1. (100)-oriented Ni3Fe2Mn surface [No. 12], d_slab = 11.1 Å: DFT (PBEsol) (remark: doubtful: the cells may be in different spin or electronic states, so their differences needn't come from the stated change) spin polarisation near the Fermi level -26.65 %, largest spin moment on one atom 2.775 μB
2. Ga2NiIr4Mg [No. 123]: DFT (PBEsol) density of states within about 0.4 eV of the Fermi level 0.608 states/eV per atom, spin polarisation near the Fermi level -9.36 %, largest spin moment on one atom 0.758 μB
3. (11-20)-oriented AlCoRhRu surface [No. 156], d_slab = 6.8 Å: DFT (PBEsol) net moment 0.60 μB/atom
4. (110)-oriented TiHf4N5 surface [No. 87], d_slab = 10.0 Å: DFT (PBEsol) surface energy 2.52 J/m2
5. CaMgC3 [Pmn21]: Hartree-Fock bulk modulus 72 GPa
6. YTl2BiS4 [P2/m], neutral S-on-Bi antisite, 32-atom cell, from the pure elements: hybrid DFT (HSE06) (remark: doubtful: it includes the strain energy of another functional's geometry) defect formation energy 3.01 eV
7. Ag2Pd5Sc, slab model of the (100) surface, approximately 8 Å in thickness, {110}-oriented with respect to the parent tetragonal axes: hybrid DFT (HSE06) work function 4.51 eV
8. (10-10)-oriented InPt2Ba surface [No. 194], d_slab = 8.0 Å: DFT (r2SCAN) surface energy 1.20 J/m2
9. SrCaSn [Pnma]: vdW-DF3-opt1 (remark: doubtful: it includes the strain energy of another functional's geometry) energy of formation -0.76 eV/atom
10. RuZr6S [No. 2]: DFT (PBEsol) volume 20.3 Å³/atom
11. Sc2Se3 [R-3m]: vdW-DF mean electron mass 0.71 m_e
12. SrPb4Se4S [Immm]: DFT (r2SCAN) (remark: doubtful) mean electron mass 0.22 m_e